DFT results

Compound  Space group  Case  Theory  Remark  Result
RhCo3N  Pm-3m  -  PBEsol  -  E_form 0.01 eV atom⁻¹
NiZn2Cu3Na3O6  P31m  -  vdW-DF2  doubtful: it includes the strain energy of another functional's geometry  E_form -1.23 eV atom⁻¹
MnScF5  C2/c  -  HISS  -  magnetization M 0.71 Bohr magnetons per atom
Cu4Zn2SiGeS8  C2  +1% uniaxial strain along [010]  HSE06  -  calculated bandgap energy 2.32 eV